First-principles data

| crystal | symmetry | case | method | remark | result |
|---|---|---|---|---|---|
| diamond cubic Si | Fd-3m | S on Si's site, net spin 0 μB at charge +2 and 1 μB at charge +1 | HISS | such values missed their lab check | vertical emission energy for radiative electron capture at charge state +2 0.59 eV; E$_{abs}$ for electron photoemission to the conduction band from q = +1 (vertical) 0.65 eV; vertical emission energy for radiative hole capture at charge state +1 0.77 eV; vertical hole photoionization energy of the defect in charge state +2 0.83 eV |
| beta-silicon nitride | - | Al$_\text{Si}$, spin state with total moment 1 μB for defect charge 0 and 0 μB for defect charge -1 | r2SCAN | such energies were too low in their lab check | vertical emission energy for radiative electron capture at charge state 0 4.38 eV; vertical hole photoionization energy of the defect in charge state 0 0.61 eV |
| alpha-quartz silica | P3$_2$21 | nearest-neighbor H$_\text{i}$–Hf$_\text{Si}$ pair, spin state with total moment 0 μB for defect charge +1 and 1 μB for defect charge 0 | HSE06 | one charge is never the lowest (negative U); such energies were too low in their lab check | vertical emission energy for radiative electron capture at charge state +1 0.53 eV; E$_{abs}$ for electron photoemission to the conduction band from q = 0 (vertical) 4.11 eV; vertical emission energy for radiative hole capture at charge state 0 3.71 eV; vertical hole photoionization energy of the defect in charge state +1 7.29 eV |
| 4H-silicon carbide | P6$_3$mc | Ag$_\text{Si}$, hexagonal Si site, spin moment 1 μB in charge state -2 and 0 μB in charge state -3, metastable in charge state -3 | DD-r2SCAN | such values missed their lab check | vertical emission energy for radiative electron capture at charge state -2 0.53 eV; E$_{abs}$ for electron photoemission to the conduction band from q = -3 (vertical) 1.08 eV; vertical emission energy for radiative hole capture at charge state -3 2.43 eV; vertical hole photoionization energy of the defect in charge state -2 2.98 eV |
| monoclinic hafnium oxide | - | Au$_\text{Hf}$, spin state with total moment 0 μB for defect charge -1 and 1 μB for defect charge -2 | HISS | such values missed their lab check | vertical emission energy for radiative electron capture at charge state -1 1.09 eV; E$_{abs}$ for electron photoemission to the conduction band from q = -2 (vertical) 4.14 eV |
| monoclinic gallium oxide | - | Li$_\text{Ga}$, gallium site having 4 oxygen neighbours, mean distance 1.84 Å, excess of spin-up over spin-down worth 1 μB at charge -1 and 0 μB at charge -2, charge -2 relaxed to a metastable form | DD-r2SCAN | such values missed their lab check | vertical emission energy for radiative electron capture at charge state -1 1.44 eV; E$_{abs}$ for electron photoemission to the conduction band from q = -2 (vertical) 4.29 eV |
| hexagonal lanthanum oxide | - | Zn$_\text{La}$, spin state with total moment 1 μB for defect charge -2 and 0 μB for defect charge -3 | r2SCAN | one charge is never the lowest (negative U); the host also self-traps holes; such energies were too low in their lab check | vertical emission energy for radiative hole capture at charge state -3 2.20 eV |
| alpha-alumina | - | Fe$_\text{Al}$, spin state with total moment 3 μB for defect charge +2 and 2 μB for defect charge +1 | DD-r2SCAN | such values missed their lab check | vertical emission energy for radiative electron capture at charge state +2 7.95 eV; E$_{abs}$ for electron photoemission to the conduction band from q = +1 (vertical) 9.67 eV; vertical emission energy for radiative hole capture at charge state +1 0.48 eV; vertical hole photoionization energy of the defect in charge state +2 2.20 eV |